Calculated properties

Calculations on a slab model of the monoclinic Hf0.5Zr0.5O2 (110) surface (P21/c, free-standing, 5 cation layers) (bare, with alternating planes of hafnium and zirconium) with r²SCAN+rVV10 (remark: not checked against measurements) yield a ⟨dM–O⟩ for μ_2-O at the lower-E_vac surface of 1.99 Å, an average QTAIM atomic charge of O coordinated to 2 cations at the surface with the lower vacuum level of -1.24 e, a ⟨dM–O⟩ for μ_3-O at the lower-E_vac surface of 2.11 Å and an average QTAIM atomic charge of O coordinated to 3 cations at the surface with the lower vacuum level of -1.31 e.